DFT (LDA) run on PdAu4Al (Amm2), (010) face, film thickness 8.0 Å finished: electronic density of states near the Fermi level (within about 0.2 eV) = 0.421 states/eV per atom
DFT-PBEsol run on Mg2Cd2S3Te (P3m1), (11-20) face, film thickness 8.4 Å finished: calculated bandgap energy = 1.84 eV
DFT-r2SCAN run on RhAl3 (P42/mnm), Ga_Al center (2-fold site), 1-in-24 replacement finished: electronic density of states near the Fermi level (within about 0.4 eV) = 0.201 states/eV per atom
PET-OMat-S (machine-learned potential) run on Y7Ni2Se2 (Imm2) finished: arithmetic mean of the Voigt and Reuss shear moduli = 31.44 GPa, E_Hill = 80.53 GPa, frequency of the highest optical mode at Γ in the computed cell = 172.7 1/cm, Poisson's ratio νH in the Hill approximation = 0.281, longitudinal sound velocity vl (polycrystalline) = 4.324 km/s, polycrystalline shear wave velocity = 2.387 km/s
DFT-r2SCAN run on SnSO (P213) finished: 50th-percentile optical transition energy = 4.528 eV, ΔE_mix vs. Pa-3 SnO2 and Pa-3 SnS2 = 89.69 meV atom⁻¹
AM05 run on orthorhombic lanthanum indate, Lu_La center, 1-in-8 replacement (remark: doubtful: it includes the strain energy of another functional's geometry) finished: energy of substitution = 0.38 eV
DFT-PBEsol run on GdVO4 (I41/amd), Zr substituting for Gd, 1 in 6 finished: calculated largest energy gap near the Fermi level = 2.857 eV, calculated HOMO-LUMO gap = 0.000 eV
r2SCAN+SOC run on Pt3Cu4 (R3), B_i^{×} center, simulation box of 28 atoms finished: electronic density of states near the Fermi level (within about 0.4 eV) = 0.494 states/eV per atom